Relaxed structures from a DFT study of the (21-34) twin boundary in hcp Hf

They can include metastable forms and reference structures, such as a clean host or a free molecule. Learned potentials proposed many of the starting structures, and made any amorphous part.

One form of the boundary (Hf64), relaxed in r2SCAN:
64
Lattice="7.4939 0 0 -3.3984 7.4054 0 0 0 26.093" pbc="T T T"
Hf 3.565 6.267 0.207
Hf 0.537 6.634 0.687
Hf 1.552 1.251 0.903
Hf 5.941 1.518 1.504
Hf 3.555 3.528 1.787
Hf 0.541 3.877 2.278
Hf -1.845 5.887 2.561
Hf 2.543 6.154 3.162
Hf 3.558 0.771 3.378
Hf 0.531 1.138 3.857
Hf 5.643 3.136 4.111
Hf 2.513 3.379 4.766
Hf 0.106 5.353 5.067
Hf 4.644 5.794 5.512
Hf 5.672 0.432 5.688
Hf 2.51 0.56 6.275
Hf 0.068 2.616 6.721
Hf 4.661 3.16 7.017
Hf 2.217 5.109 7.178
Hf 4.717 0.39 8.555
Hf 2.345 2.285 8.555
Hf -0.721 5.359 8.555
Hf -3.192 7.301 8.555
Hf 2.217 5.109 9.933
Hf 4.661 3.16 10.094
Hf 0.068 2.616 10.39
Hf 2.51 0.56 10.836
Hf 5.672 0.432 11.423
Hf 4.644 5.794 11.599
Hf 0.106 5.353 12.044
Hf 2.513 3.379 12.345
Hf 5.643 3.136 13
Hf 0.531 1.138 13.254
Hf 3.558 0.771 13.733
Hf 2.543 6.154 13.949
Hf -1.845 5.887 14.55
Hf 0.541 3.877 14.833
Hf 3.555 3.528 15.324
Hf 5.941 1.518 15.607
Hf 1.552 1.251 16.208
Hf 0.537 6.634 16.424
Hf 3.565 6.267 16.904
Hf -1.547 4.269 17.157
Hf 1.583 4.027 17.812
Hf 3.99 2.053 18.114
Hf -0.548 1.611 18.558
Hf -1.577 6.974 18.735
Hf 1.585 6.845 19.322
Hf 4.028 4.789 19.768
Hf -0.565 4.246 20.063
Hf 1.878 2.296 20.224
Hf 7.288 0.104 21.602
Hf 4.816 2.047 21.602
Hf 1.751 5.12 21.602
Hf -0.621 7.015 21.602
Hf 1.878 2.296 22.98
Hf -0.565 4.246 23.141
Hf 4.028 4.789 23.436
Hf 1.585 6.845 23.882
Hf -1.577 6.974 24.469
Hf -0.548 1.611 24.646
Hf 3.99 2.053 25.09
Hf 1.583 4.027 25.392
Hf -1.547 4.269 26.047

One form of the boundary (Hf126), relaxed in r2SCAN:
126
Lattice="10.8923 -7.4054 0 4.0955 7.4054 0 0 0 25.7958" pbc="T T T"
Hf 9.658 -1.241 0.232
Hf 2.215 -1.245 0.302
Hf 10.696 -6.638 0.475
Hf 7.277 0.75 0.565
Hf 11.768 1.139 0.946
Hf 4.319 1.119 1.056
Hf 1.909 3.122 1.21
Hf 9.4 3.162 1.233
Hf 6.283 3.381 1.831
Hf 9.649 -4.03 1.85
Hf 7.267 -1.963 2.199
Hf 3.837 5.316 2.174
Hf 11.784 -1.633 2.549
Hf 4.335 -1.595 2.665
Hf 1.947 0.41 2.804
Hf 9.372 0.471 2.775
Hf 13.761 0.555 3.32
Hf 7.156 -4.782 3.808
Hf 6.265 0.697 3.803
Hf 3.905 2.666 3.962
Hf 11.847 -4.292 4.07
Hf 8.299 3.085 4.1
Hf 9.401 -2.344 4.235
Hf 5.897 5.021 4.22
Hf 9.486 -5.132 5.596
Hf 6.374 -2.056 5.596
Hf 3.795 -0.266 5.596
Hf 11.519 -0.102 5.596
Hf 0.905 0.311 5.596
Hf 8.623 0.283 5.596
Hf 2.989 5.301 5.596
Hf 9.401 -2.344 6.958
Hf 5.897 5.021 6.972
Hf 11.847 -4.292 7.123
Hf 8.299 3.085 7.093
Hf 3.905 2.666 7.231
Hf 7.156 -4.782 7.385
Hf 6.265 0.697 7.39
Hf 13.761 0.555 7.872
Hf 1.947 0.41 8.389
Hf 9.372 0.471 8.418
Hf 4.335 -1.595 8.527
Hf 11.784 -1.633 8.644
Hf 7.267 -1.963 8.993
Hf 3.837 5.316 9.019
Hf 9.649 -4.03 9.343
Hf 6.283 3.381 9.362
Hf 1.909 3.122 9.983
Hf 9.4 3.162 9.96
Hf 4.319 1.119 10.136
Hf 11.768 1.139 10.246
Hf 7.277 0.75 10.628
Hf 10.696 -6.638 10.717
Hf 2.215 -1.245 10.89
Hf 9.658 -1.241 10.961
Hf 5.305 -1.516 11.531
Hf 12.768 -1.501 11.541
Hf 7.688 -3.52 11.795
Hf 4.288 3.884 11.809
Hf 10.7 -3.884 12.281
Hf 7.3 3.52 12.295
Hf 2.22 1.501 12.549
Hf 9.682 1.516 12.559
Hf 5.33 1.241 13.13
Hf 12.773 1.245 13.2
Hf 4.291 6.638 13.373
Hf 7.711 -0.75 13.463
Hf 3.22 -1.139 13.844
Hf 10.669 -1.119 13.954
Hf 5.588 -3.162 14.13
Hf 13.079 -3.122 14.108
Hf 8.705 -3.381 14.729
Hf 5.339 4.03 14.748
Hf 11.151 -5.316 15.072
Hf 7.721 1.963 15.097
Hf 3.204 1.633 15.447
Hf 10.652 1.595 15.563
Hf 5.616 -0.471 15.673
Hf 13.041 -0.41 15.702
Hf 1.227 -0.555 16.218
Hf 8.723 -0.697 16.701
Hf 7.831 4.782 16.706
Hf 11.083 -2.666 16.86
Hf 6.688 -3.085 16.998
Hf 3.141 4.292 16.968
Hf 9.091 -5.021 17.118
Hf 5.587 2.344 17.133
Hf 11.999 -5.301 18.494
Hf 6.365 -0.283 18.494
Hf 14.083 -0.311 18.494
Hf 3.469 0.102 18.494
Hf 11.193 0.266 18.494
Hf 8.613 2.056 18.494
Hf 5.502 5.132 18.494
Hf 9.091 -5.021 19.87
Hf 5.587 2.344 19.856
Hf 6.688 -3.085 19.991
Hf 3.141 4.292 20.021
Hf 11.083 -2.666 20.129
Hf 8.723 -0.697 20.288
Hf 7.831 4.782 20.283
Hf 1.227 -0.555 20.77
Hf 5.616 -0.471 21.316
Hf 13.041 -0.41 21.286
Hf 10.652 1.595 21.425
Hf 3.204 1.633 21.542
Hf 11.151 -5.316 21.916
Hf 7.721 1.963 21.891
Hf 5.339 4.03 22.24
Hf 8.705 -3.381 22.259
Hf 5.588 -3.162 22.858
Hf 13.079 -3.122 22.881
Hf 10.669 -1.119 23.034
Hf 3.22 -1.139 23.144
Hf 7.711 -0.75 23.526
Hf 4.291 6.638 23.615
Hf 12.773 1.245 23.788
Hf 5.33 1.241 23.859
Hf 2.22 1.501 24.439
Hf 9.682 1.516 24.429
Hf 10.7 -3.884 24.707
Hf 7.3 3.52 24.693
Hf 7.688 -3.52 25.193
Hf 4.288 3.884 25.179
Hf 12.768 -1.501 25.447
Hf 5.305 -1.516 25.457

One form of the boundary (Hf64), relaxed in r2SCAN:
64
Lattice="7.4939 0 0 -3.3984 7.4054 0 0 0 26.0606" pbc="T T T"
Hf -1.821 4.286 0.005
Hf 3.288 6.262 0.267
Hf 0.266 6.63 0.739
Hf 1.27 1.241 0.978
Hf 5.679 1.522 1.566
Hf 3.289 3.533 1.867
Hf 0.266 3.878 2.351
Hf -2.121 5.905 2.625
Hf 2.266 6.161 3.253
Hf 3.274 0.725 3.415
Hf 0.233 1.166 3.927
Hf 5.368 3.2 4.163
Hf 2.369 3.274 4.912
Hf -0.15 5.19 5.131
Hf 4.205 5.96 5.547
Hf 5.297 0.597 5.744
Hf 2.33 0.356 6.349
Hf 0.014 2.438 6.935
Hf 4.774 3.631 7.144
Hf 1.925 5.002 7.217
Hf 2.521 2.256 8.451
Hf 4.863 0.37 8.607
Hf -3.048 7.235 8.766
Hf -0.574 5.36 8.945
Hf 2.496 5.105 9.947
Hf 4.88 3.035 10.143
Hf 0.355 2.665 10.445
Hf 2.76 0.598 10.87
Hf 5.95 0.394 11.437
Hf -2.562 5.762 11.631
Hf 0.403 5.374 12.137
Hf 2.789 3.397 12.411
Hf 5.917 3.12 13.036
Hf 0.808 1.143 13.298
Hf 3.829 0.775 13.77
Hf 2.826 6.164 14.008
Hf -1.584 5.884 14.597
Hf 0.806 3.873 14.897
Hf 3.83 3.527 15.382
Hf 6.217 1.5 15.655
Hf 1.829 1.244 16.284
Hf 0.821 6.68 16.446
Hf 3.862 6.239 16.957
Hf -1.272 4.205 17.194
Hf 1.726 4.131 17.943
Hf 4.245 2.215 18.161
Hf -0.11 1.446 18.578
Hf -1.201 6.808 18.774
Hf 1.766 7.05 19.379
Hf 4.082 4.968 19.965
Hf 2.17 2.403 20.247
Hf -0.679 3.775 20.174
Hf 1.575 5.15 21.482
Hf -0.768 7.035 21.638
Hf 7.143 0.171 21.796
Hf 4.669 2.045 21.975
Hf 1.599 2.3 22.977
Hf -0.784 4.371 23.173
Hf 3.74 4.74 23.475
Hf 1.336 6.807 23.9
Hf -1.854 7.011 24.468
Hf 6.658 1.644 24.661
Hf 3.692 2.031 25.167
Hf 1.307 4.008 25.442

One form of the boundary (Hf66), relaxed in r2SCAN:
66
Lattice="7.4939 0 0 -3.3984 7.4054 0 0 0 26.92" pbc="T T T"
Hf 2.654 5.978 0.13
Hf 3.709 0.604 0.357
Hf 0.608 0.896 0.747
Hf 5.729 2.93 1.06
Hf 2.681 3.256 1.674
Hf 0.269 5.241 2.045
Hf 4.733 5.567 2.528
Hf 5.769 0.218 2.771
Hf 2.592 0.453 3.243
Hf 0.268 2.39 3.324
Hf 4.656 2.829 4.027
Hf 2.425 4.947 4.312
Hf -0.482 4.483 5.2
Hf 2.094 2.214 5.733
Hf 6.466 1.385 5.764
Hf -2.517 6.617 5.786
Hf 0.554 7.232 5.805
Hf 2.246 5.208 7.189
Hf 4.592 3.267 7.252
Hf 0.063 2.807 8.08
Hf 2.358 0.843 8.298
Hf 5.551 0.579 8.713
Hf 4.51 5.92 8.96
Hf 0.021 5.606 9.31
Hf 2.447 3.592 9.749
Hf 5.519 3.285 10.36
Hf 0.385 1.28 10.684
Hf 3.482 0.937 11.147
Hf 2.424 6.333 11.312
Hf -1.946 6.038 11.869
Hf 0.433 4.078 12.14
Hf 3.436 3.71 12.736
Hf 5.83 1.742 13.027
Hf 1.442 1.428 13.59
Hf 0.387 6.801 13.817
Hf 3.488 6.51 14.207
Hf -1.634 4.475 14.52
Hf 1.414 4.15 15.134
Hf 3.826 2.164 15.505
Hf -0.637 1.839 15.988
Hf -1.674 7.188 16.231
Hf 1.503 6.953 16.703
Hf 3.827 5.015 16.784
Hf -0.56 4.576 17.487
Hf 1.671 2.459 17.772
Hf 4.577 2.923 18.66
Hf 6.613 0.789 19.246
Hf 2.001 5.191 19.193
Hf -2.371 6.021 19.223
Hf 3.542 0.173 19.265
Hf 1.85 2.198 20.648
Hf -0.497 4.139 20.712
Hf 4.033 4.599 21.54
Hf 1.738 6.563 21.758
Hf -1.456 6.827 22.173
Hf -0.415 1.486 22.42
Hf 4.074 1.799 22.77
Hf 1.649 3.813 23.209
Hf -1.424 4.121 23.82
Hf 3.71 6.125 24.144
Hf 0.614 6.468 24.607
Hf 1.672 1.072 24.772
Hf 6.041 1.367 25.329
Hf 3.663 3.327 25.6
Hf 0.66 3.695 26.196
Hf -1.734 5.663 26.487

The cleaved cell (Hf64, net moment 0.8 μB), relaxed in r2SCAN:
64
Lattice="7.4939 0 0 -3.3984 7.4054 0 0 0 39.093" pbc="T T F"
Hf 2.106 5.022 7.02
Hf 4.482 3.035 7.301
Hf 0.136 2.746 7.809
Hf 2.566 0.701 7.968
Hf 5.609 0.385 8.463
Hf 4.544 5.671 8.704
Hf 0.143 5.509 9.238
Hf 2.495 3.427 9.543
Hf 5.652 3.111 10.076
Hf 0.556 1.065 10.314
Hf 3.595 0.799 10.853
Hf 2.554 6.192 11.104
Hf -1.882 5.874 11.695
Hf 0.531 3.909 11.958
Hf 3.557 3.546 12.479
Hf 5.951 1.535 12.765
Hf 1.546 1.273 13.299
Hf 0.526 6.64 13.562
Hf 3.563 6.283 14.045
Hf -1.539 4.277 14.308
Hf 1.586 4.026 14.94
Hf 3.983 2.047 15.242
Hf -0.545 1.625 15.709
Hf -1.574 6.994 15.868
Hf 1.583 6.843 16.453
Hf 4.035 4.791 16.906
Hf -0.549 4.275 17.202
Hf 1.879 2.306 17.371
Hf 7.306 0.109 18.735
Hf 4.84 2.056 18.717
Hf -0.597 7.032 18.74
Hf 1.772 5.134 18.751
Hf 1.916 2.309 20.119
Hf -0.536 4.244 20.28
Hf 4.059 4.801 20.573
Hf 1.612 6.852 21.036
Hf -1.541 6.983 21.61
Hf -0.506 1.623 21.786
Hf 4.024 2.062 22.229
Hf 1.613 4.032 22.539
Hf -1.51 4.283 23.179
Hf 3.597 6.277 23.429
Hf 0.563 6.636 23.939
Hf 1.582 1.261 24.16
Hf 5.977 1.528 24.727
Hf 3.591 3.546 25.02
Hf 0.551 3.874 25.512
Hf -1.834 5.895 25.816
Hf 2.593 6.192 26.36
Hf 3.593 0.798 26.619
Hf 0.549 1.142 27.127
Hf 5.636 3.103 27.391
Hf 2.586 3.429 27.977
Hf 0.224 5.437 28.234
Hf 4.686 5.704 28.799
Hf 5.681 0.34 29.044
Hf 2.516 0.666 29.549
Hf 0.173 2.747 29.849
Hf 4.569 2.904 30.384
Hf 2.253 5.028 30.64
Hf -0.802 5.359 31.12
Hf -3.235 7.396 31.291
Hf 4.488 0.279 31.8
Hf 2.13 2.265 32.073

The cleaved cell (Hf64, net moment 2.4 μB), relaxed in r2SCAN:
64
Lattice="7.4939 0 0 -3.3984 7.4054 0 0 0 39.093" pbc="T T F"
Hf 1.168 4.818 6.89
Hf 4.244 4.565 7.377
Hf -0.778 2.585 7.657
Hf 2.305 2.321 8.07
Hf 4.689 0.13 8.378
Hf -3.184 7.346 8.883
Hf -0.813 5.281 9.094
Hf 2.295 5.006 9.658
Hf 4.709 2.942 9.913
Hf 0.292 2.672 10.465
Hf 2.678 0.635 10.702
Hf 5.728 0.334 11.259
Hf 4.71 5.744 11.542
Hf 0.258 5.404 12.082
Hf 2.654 3.426 12.338
Hf 5.717 3.102 12.903
Hf 0.601 1.102 13.172
Hf 3.664 0.785 13.664
Hf 2.654 6.172 13.939
Hf -1.766 5.87 14.504
Hf 0.618 3.851 14.779
Hf 3.659 3.522 15.296
Hf 6.037 1.516 15.568
Hf 1.645 1.241 16.146
Hf 0.628 6.632 16.361
Hf 3.661 6.26 16.872
Hf -1.45 4.256 17.128
Hf 1.673 4.022 17.768
Hf 4.086 2.051 18.07
Hf -0.429 1.592 18.504
Hf -1.473 6.952 18.689
Hf 1.665 6.842 19.267
Hf 4.106 4.791 19.735
Hf -0.496 4.189 20.031
Hf 1.984 2.294 20.181
Hf 1.796 5.115 21.537
Hf 7.336 0.09 21.571
Hf -0.569 7.011 21.559
Hf 4.865 2.031 21.668
Hf 1.874 2.289 22.931
Hf -0.539 4.274 23.101
Hf 4.039 4.763 23.409
Hf 1.599 6.815 23.847
Hf -1.575 6.971 24.424
Hf -0.55 1.611 24.585
Hf 3.984 2.019 25.053
Hf 1.582 4.01 25.374
Hf -1.545 4.276 25.989
Hf 3.559 6.26 26.242
Hf 0.528 6.635 26.749
Hf 1.534 1.233 26.98
Hf 5.949 1.521 27.536
Hf 3.577 3.52 27.834
Hf 0.552 3.845 28.366
Hf -1.842 5.891 28.611
Hf 2.562 6.142 29.201
Hf 3.549 0.806 29.442
Hf 0.441 1.077 29.981
Hf 5.568 3.145 30.171
Hf 2.542 3.328 30.715
Hf 0.159 5.521 31.024
Hf 4.581 5.789 31.428
Hf 5.504 0.374 31.724
Hf 2.409 0.61 32.203
